compound  symmetry  system  method  remark  result
reaction Co(tmeda)(C2H5)Cl* → Co(tmeda)(C2H4)Cl* + H* on Al/Co-terminated CoAl(110)  -  tmeda: tetramethylethylenediamine  harmonic transition-state theory on r²SCAN+rVV10//rev-vdW-DF2  the same calculation in rev-vdW-DF2 missed its lab check on barriers; the energy of spin polarization is rev-vdW-DF2's; the program warned about an electronic state; the slab's lower magnetic state isn't used  log10 of the forward rate constant in s⁻¹ at 200 °C 11.4; log10 of the forward rate constant in s⁻¹ at 300 °C 11.7; log10 of the forward rate constant in s⁻¹ at 400 °C 11.9
HfSiO4  I41/amd  interstitial Mo  r²SCAN with HSE06 band edges  a lower state may be missing; less sure for a partly filled d or f shell; the host's gap may be too narrow  (-2/-4) level relative to the valence band maximum 6.29 eV; (-2/-4) level's depth below the conduction band minimum 0.95 eV
process SiH2ClI(g) + e⁻ → SiHClI(g) + H⁺(g) + 2e⁻  -  -  ωB97M-V//ωB97X-D3(BJ)  not checked against measurements  thermochemical reaction threshold ΔE(0 K) 17.25 eV
free-standing (100) slab of polar orthorhombic (Pca21) ZrO2 with 2 cation layers  -  polar axis c, with 2 H2O taken up on each face per 26 Å² cell  r²SCAN+rVV10  not checked against measurements; sensitive to the arrangement of H  absolute vacuum-level difference between the two surfaces 0.00 eV
one Mn atom on free-standing single-layer h-BN with an SW (55-77) defect  -  where it lands from above, in a periodic sheet of 72 atoms  HSE06+rVV10 on r²SCAN+rVV10 geometries  the atom heals the defect  energy of the highest occupied state referenced to the atom-side vacuum level -4.11 eV; LUMO level, with the atom-side vacuum level as zero -2.14 eV
amorphous indium gallium oxide (In:Ga = 1:1 in atomic ratio) with interstitial oxygen  -  at a site where it rests at charge 0 as a peroxide ion, with O bonded to Ga at 1.93 Å, and O bonded to Ga at 1.87 Å, Ga at 1.91 Å  r2SCAN meta-GGA  a learned potential made the glass; not checked against measurements, and a related check on crystals missed; the RPA puts such levels lower in energy; one site in one model  (0/-2) level's depth below the conduction band minimum 0.90 eV
cubic SiC (3C, F-43m) doped with 7.6×10²⁰ cm⁻³ Ga (1.56% of the Si sites)  -  periodic array of neutral dopants, at the undoped r2SCAN lattice  r2SCAN meta-GGA  not checked against measurements  SOC correction to E_V − E_F in a rigid-band model of the pristine host at equal hole density 0.005 eV
reactant complex of the gas-phase protolysis Rh(acac)3 + CH3OH → Rh(CH3O)(acac)2 + Hacac  -  singlet; Hacac: acetylacetone (enol), acac: acetylacetonate  ωB97X-D3(BJ)  -  distance between the H and O atoms that become bonded in the reaction 1.92 Å; Mayer bond order (MBO) of the H–O bond created during the reaction 0.02
a-SiO2 slab with 4.1 surface OH per nm²  -  MoOCl4 adsorbed on a full inhibitor layer of trimethoxy(propyl)silane (bound by Si(nPr)(OMe)3 + H* → SiC5H13O2* + CH4O; 2.8 per nm²), less one molecule per cell,, 1.45 nm² cell  rev-vdW-DF2//r²SCAN+rVV10  not checked against measurements; one patch of a glass that a learned potential made; the slab has a lower form  molecular adsorption energy (negative if bound) -0.87 eV
a-InGaZnO4  -  O atom (bonded to 2 In and 1 Ga; 3.14 Å from the defect) at an O vacancy holding two H (charge 0; as two H on metals; the missing O was bonded to 2 In and 1 Zn; nearest metals In at 2.0 Å, In at 2.4 Å, Zn at 3.2 Å, Ga at 3.3 Å and Ga at 3.6 Å)  r2SCAN meta-GGA  not checked against measurements; a learned potential made the glass; with the core hole its sign may differ  O 1s binding energy shift in the initial-state approximation, relative to the O mean in the pristine film -0.56 eV; change in the atom's initial-state O 1s binding energy on introducing the defect -0.06 eV
gaseous IrBr4  -  name: iridium tetrabromide  CCSD(T)//ωB97X-D3(BJ)  not checked against measurements  anion vertical detachment energy 4.57 eV
amorphous Ga2O3  -  O atom (bonded to 3 Ga at 1.88 to 1.90 Å) (the highest in coupling of 3 such), defect-free, quenched sample 1  r²SCAN with semicore states  such values missed their lab check; a learned potential made the glass  ¹⁷O QCC (C_Q) 6.14 MHz
N occupying the oxygen site in amorphous 1:2:1 In-Ga-Zn oxide  -  at an O site originally bonded to Ga at 1.84 Å, Zn at 1.92 Å, In at 2.10 Å, Fermi level at the conduction band minimum, against ½N2 and ½O2  DD-PBE0  a learned potential made the glass; not checked against measurements, and a related check on crystals missed; one site in one model; includes a lasting rearrangement of the glass  formation energy in charge state -1 3.48 eV
bimolecular gas-phase O-transfer step from RhCl(CO) + N2O to RhOCl(CO) + N2  -  -  transition-state theory with Eckart tunneling on r²SCAN-D4//ωB97X-D3(BJ)  the same calculation in ωB97M-V missed its lab check on rates  log10 rate constant (cm3 molecule-1 s-1, 100 °C, high-P limit) -20.2; log10 rate constant (cm3 molecule-1 s-1, 200 °C, high-P limit) -18.5; log10 rate constant (cm3 molecule-1 s-1, 300 °C, high-P limit) -17.5; log10 rate constant (cm3 molecule-1 s-1, 400 °C, high-P limit) -16.7
bare C54-TiSi2(001)  -  N atom (bonded to 2 C and Hf) of intact adsorbed HfCp(NMe2)3, coverage 0.64 per nm²  RPBE ΔSCF on r²SCAN+rVV10 geometries  not checked against measurements; the thin slab distorts; the surface is metastable, as it has a lower form; partly dissociated, with a bond stretched by over 18%; the hole is probably overscreened in this small cell; a charge-transfer final state, so the main line may lie higher  N 1s core-level shift relative to N bonded to 2 C and Hf in gas-phase HfCp(NMe2)3, with the work function of the adsorbate-free surface added -1.16 eV
SiH3F adsorbed on Si-terminated CoSi2(111)  -  -  detailed balance with unit sticking on rev-vdW-DF2  this method missed its lab check on binding energies  log₁₀ of the desorption rate coefficient in s⁻¹ at 200 °C 12.5; log₁₀ of the desorption rate coefficient in s⁻¹ at 300 °C 12.7; log₁₀ of the desorption rate coefficient in s⁻¹ at 400 °C 12.9
zinc-blende InP  F-43m  P on In's site next to Si on In's site, charge +1, Cs symmetry, local vibrational mode: the 2nd highest of 10 found about its light atoms  RPBE at r²SCAN's lattice  the defect has a further local mode, which wasn't calculated; further local modes may be missing  vibrational wavenumber in the harmonic approximation using a cell with 64 sites and a single k point 421 1/cm
cubic Al3Sc (scandium trialuminide)  Pm-3m, #221  freestanding 0.71-nm-thick (111)-oriented thin film, 3 atomic layers, with 3.5 O atoms/nm² adsorbed in an ordered layer on the top face  RPBE on rescaled r²SCAN geometries  this method missed its lab check on elements' work functions  average work function of the top and bottom surfaces 4.13 eV
a-HfO2 slab with 6.7 surface OH per nm²  -  reaction Hf(NEtMe)4 → HfC12H32N4(H)* (in which the surface's O-H bond parts, with what it took from the surface in brackets; Hf(NEtMe)4 = tetrakis(ethylmethylamido)hafnium) at a full inhibitor layer of acetic acid (bound by AcOH + OH* → C2H3O2* + H2O; 6.7 per nm²), less one molecule per cell,, 1.19 nm² cell  r²SCAN+rVV10  not checked against measurements; one patch of a glass that a learned potential made  transition-state energy relative to the separated reactants -0.12 eV; change in transition-state energy on inhibition, inhibited minus uninhibited, most favourable site on each surface 1.50 eV; energy of the adsorbed products relative to the separated reactants -1.64 eV
a-InZnO (In:Zn = 1:1)  -  In atom (bonded to 6 O; to 5 O without the defect; 2.87 Å from the defect) at an O vacancy holding two H (charge +2; as one H on metal and a hydroxyl; the missing O was bonded to 4 In; nearest metals In at 2.0 Å, In at 2.1 Å, In at 2.4 Å, In at 2.6 Å and In at 3.5 Å)  r2SCAN meta-GGA  not checked against measurements; a learned potential made the glass; without the cell's charged background, about 0.2 eV higher per unit of positive charge; with the core hole its sign may differ  In 1s binding energy shift in the initial-state approximation, relative to the In mean in the pristine film 0.43 eV; change in the atom's initial-state In 1s binding energy on introducing the defect 0.18 eV
individual nickel atom on otherwise adsorbate-free W2N(001) with a tetragonal β-Mo2N-type lattice  -  -  r²SCAN+rVV10  this method missed its lab check on barriers; the adatom is metastable, as it's lower once it enters or rearranges the surface; the slab's magnetism may be an artefact; the surface is metastable, as it has a lower form  minimum activation energy for surface diffusion by hopping 1.131 eV; hopping diffusion barrier E_hop along the next-easiest direction after the easiest 1.131 eV
NaNbO3 in its perovskite form  -  stress-free, space group Cc, pseudocubic axes a ≤ b ≤ c  PBEsol on r²SCAN+rVV10 geometries  not checked against measurements; functionals give different space groups  ⟨Z*_aa⟩ of O -2.89 e; average O Born charge Z* parallel to b -2.88 e; mean Z*_cc(O) -2.88 e
self-trapped holes (a peroxide at charge +2) in amorphous Ga-Zn oxide (Ga:Zn = 1:1)  -  on atoms within a few Å of an O site at the top of the valence band, originally bonded to Zn at 1.90 Å, Zn at 1.91 Å, Zn at 1.93 Å  HSE06 (relaxed in HSE06)  a learned potential made the glass; not checked against measurements, and a related check on crystals missed; one site in one model  effective electron correlation energy (U) -0.44 eV
interstitial H in amorphous In-Ga-Zn oxide (In:Ga:Zn = 3:1:1)  -  charge +1, as a hydroxyl whose O is bonded to Ga at 1.92 Å, Zn at 2.03 Å, In at 2.59 Å, with the next O 1.93 Å from H  r2SCAN meta-GGA  a learned potential made the glass; this method's wavenumbers just missed their lab check  harmonic O-H stretching frequency 3386 1/cm; bond length d(O-H) 0.984 Å; Bader atomic charge of H 0.61 e
thermal ALD of RuSi on Ru/Si-terminated CsCl-type RuSi(110) from RuCl4, then SiH4, then H2  -  doses: 10 Pa for 2 s then 100 Pa for 10 s then 100 Pa for 10 s, with 5 s purges  a mean-field microkinetic model on RPBE//rev-vdW-DF2 (worse than guessing on published processes)  this model missed its lab check; growth from the precursor alone may be false; some by-products' volatility is assumed; self-limited growth, off the film's composition  net GPC (Ru, 100 °C) 3.3 atoms/nm²; net GPC (Si, 100 °C) 5.0 atoms/nm²
otherwise clean Si(001)-2x1 strained in plane by −1.5%  -  reaction SiH2* → SiH* + H* (decomposition of an adsorbed fragment; the group's H moves to a surface Si atom that is two bonds from its site) bridging the two atoms of one dimer (Si and Si), 2.29 nm² cell  rev-vdW-DF2//r²SCAN+rVV10  not checked against measurements; the path was followed in a higher electronic state  energy change of the reaction 0.19 eV
reactant complex of the gas-phase reaction Si(CH3)3(NHSi(CH3)3) + C6H5OH → Si(CH3)3(OC6H5) + Si(CH3)3(NH2)  -  singlet; second reactant: a molecular model of a phenolic hydroxyl; surface modeled: an oxidised carbon mask, or a resist  PW6B95-D3(BJ)//ωB97X-D3(BJ)  not checked against measurements  H_rel (298 K, separated reactants as zero) -30.4 kJ/mol
3C-silicon carbide  -  V_C-V_Si, 3C polytype, charge 0, spin 1, about C3v symmetry, nucleus: C with 3 Si at 1.83 Å, with the most spin, mean of 3 alike  r²SCAN on HSE06 geometries  in a test radical the isotropic part was over 25% off the all-electron value  isotropic ¹³C hyperfine coupling constant 86.2 MHz; b(¹³C) (where A∥ = a + 2b) 23.5 MHz
wurtzite GaN alloyed with Ca and Si at 8.33% and 8.33% of the cation sites, respectively  -  (0001) film at +2% biaxial strain, one quasi-random Ga40Ca4Si4N48 cell  r2SCAN meta-GGA  the same calculation in HSE06 missed its lab check  computed band gap (counting any defect levels) 1.87 eV
bcc Mo with interstitial C at its asymmetric 48.9° Σ51 grain boundary (1 -4 0)/(-10 -2 7)  -  site ranked 77 of 123 from the most stable by a learned potential, 0.81 solute atoms per nm²  DFT (PBEsol)  not checked against measurements  solute energy relative to that at its most favourable site in bulk Mo (negative values indicate a segregation tendency) -0.71 eV
monoclinic HfZrO4 (HZO)  Pc, #7  Al_Hf-F_O, an ordered alloy, in its lowest form at each charge  DD-r²SCAN  not checked against measurements  lowest eigenvalue of the elastic dipole tensor in charge state -2, with the Fermi level at the VBM (positive for lattice expansion) 0.4 eV; intermediate principal value of the elastic dipole tensor (positive = expansive) for charge state -2, Fermi level at the VBM 4.0 eV; maximum principal elastic dipole, charge -2, E_F − E_VBM = 0 (positive for expansion) 10.2 eV
clean β2(2×4)-reconstructed GaAs(001)  -  reaction Ga(CH3)3(g) → Ga(CH3)2* + CH3* (dissociative adsorption) at the two atoms of one dimer (bare As and bare As), the dimer is a top one, 2.55 nm² cell  transition-state theory on RPBE//r²SCAN+rVV10  r2SCAN+rVV10 missed its lab check on barriers; a barrierless path may exist  lg(r/s⁻¹) per free surface site, gas → TS, 1 Torr, 400 °C -11.7; lg(r/s⁻¹) per free surface site, gas → TS, 1 Torr, 550 °C -9.4; lg(r/s⁻¹) per free surface site, gas → TS, 1 Torr, 700 °C -7.7